DFT results

Compound	Space group	Theory	Formation enthalpy [eV atom⁻¹]
BaLa₂Ag	P4mm	r2SCAN+SOC	-0.1